First-principles data

Compound, Symmetry, Case, Theory, Remark, Result
"amorphous multicomponent oxide with In, Ga and Zn cations in a mole ratio of 1:3:2", -, "O atom (bonded to 1 In and 2 Ga; 1.54 Å from the defect) at interstitial H (charge +1; as a hydroxyl; nearest metals Zn at 2.5 Å, In at 2.5 Å, Ga at 2.5 Å, Zn at 2.6 Å and In at 2.7 Å)", HSE06 on r2SCAN geometries, such values missed their lab check; a learned potential made the glass, ¹⁷O quadrupolar coupling constant C_Q 3.59 MHz
amorphous SiO2 with 4.1 OH per nm², -, "O atom (in C4H11O3Si; bonded to C and Si; accepting an H bond from O) of the adsorbed product of the step O-Si(OEt)3* + H2O → O-Si(OH)(OEt)2* + EtOH (earlier: Si(OEt)4 binds at O-H and loses OEt as EtOH), coverage 0.69 per nm²", HSE06 ΔSCF on r2SCAN+rVV10 geometries, "its lab check passed, but had no case like this; one small patch, and a learned potential made the glass; the surface is metastable, as it has a lower form; the product may have lower forms", "O 1s core-level binding energy (CLBE, from the surface's pre-adsorption vacuum level, aligned to one measured peak) 538.07 eV; O 1s BE shift from the substrate signal -0.10 eV"
the reaction HCOOH* → HCOO* + H* on Ir(111), -, -, harmonic transition-state theory on RPBE//rev-vdW-DF2, -, "log₁₀ of the forward rate constant kf (s⁻¹) at 200 °C 9.6; log₁₀ of the forward rate constant kf (s⁻¹) at 300 °C 10.2; log₁₀ of the forward rate constant kf (s⁻¹) at 400 °C 10.6; log10 kb (s⁻¹ per site, unit coverages) at 300 °C 6.5; log10 of the reaction probability per gas-surface collision at 300 °C -6.2"
"a-InGaZnO4 (low density, 5.24 g/cc)", -, "O atom (bonded to 1 In, 1 Ga and 1 Zn; 3.85 Å from the defect) at interstitial H (charge +1; as a hydroxyl; nearest metals Ga at 2.5 Å, Zn at 2.7 Å, In at 2.9 Å, Ga at 3.0 Å and In at 3.0 Å)", DFT (r2SCAN), such values missed their lab check; a learned potential made the glass, ¹⁷O quadrupolar coupling constant C_Q 4.60 MHz; asymmetry parameter of the nuclear quadrupole interaction 0.69
SiH/Ni(111), -, lateral cell area: 0.85 nm², optB88-vdW//rev-vdW-DF2, not checked against measurements; lies above a mixture of thinner and denser layers in rev-vdW-DF2, "average formation energy per adsorbate at a coverage of 10.6 nm⁻², relative to gas-phase SiH4 and H2 -0.98 eV"
Ta, Im-3m, "unsupported 3.04-nm-thick nanosheet with (110) faces, made, 13 monolayers, 300 K, transport along [1-1-1]", RPBE on rescaled r2SCAN geometries, not checked against measurements; a lower magnetic state may have been missed, conductance per unit width in the ballistic limit (Fermi energy shifted by -0.2 eV) 60.2 G₀/nm; conductance per unit width in the ballistic limit (Fermi energy shifted by -0.1 eV) 57.8 G₀/nm; conductance per unit width in the ballistic limit (Fermi energy shifted by +0.1 eV) 51.2 G₀/nm; conductance per unit width in the ballistic limit (Fermi energy shifted by +0.2 eV) 48.8 G₀/nm
Cu_Pt defect 4.6 Å below the Pt(111) surface, -, -, BEEF-vdW on rescaled rev-vdW-DF2 geometries, the same calculation in rev-vdW-DF2 missed its lab check on pure metals, reaction energy ΔE for host + Cu(s) → Cu-substituted host + Pt(s) -0.49 eV
wurtzite AlN with Mg on 33.3% of the cation sites and Ta on 16.7% of the cation sites, -, "stress-free, one quasi-random Al24Mg16Ta8N48 cell, uniform polarization reversal through the layered hexagonal structure", DFT (r2SCAN), the same calculation in r2SCAN+rVV10 missed its lab check; real films switch at far lower fields, "intrinsic coercive field for forward switching, from the steepest slope of the energy path 5.7 MV/cm; intrinsic coercive field from max. dE/dP along the path, backward switching 7.2 MV/cm"